Calculated properties

formula; symmetry; case; theory; remark; isotropic ⁹Be hyperfine coupling a [MHz]; axial ⁹Be hyperfine coupling b (A∥ = a + 2b) [MHz]; quadrupole coupling eQVzz/h of ⁹Be [MHz]; field-gradient asymmetry η; net spin on the atom (in its Voronoi cell) [electrons]; net s spin on the atom (in its PAW sphere) [electrons]
β-Ga2O3; C2/m; Be on Ga's site next to In on Ga's site, charge +1, spin 1, on the Ga site with 4 O at a mean 1.84 Å and the Ga site with 6 O at a mean 2.00 Å, about C1 symmetry, nucleus: Be with 4 O at 1.60 to 1.76 Å, part of the defect, 1.76 Å from the atom with the most spin; DFT-HSE06; -; 3.08; 0.63; -0.92; 0.87; -0.014; -0.005
hexagonal BN; -; (Be_B + C_N) complex, at the measured lattice, charge 0, spin 1, about C2v symmetry, nucleus: Be with 2 N at 1.51 Å and 1 C at 1.76 Å, part of the defect, 1.76 Å from the atom with the most spin; DFT-HSE06; the ground state is unsure; -5.57; -3.05; -2.71; 0.44; 0.180; 0.008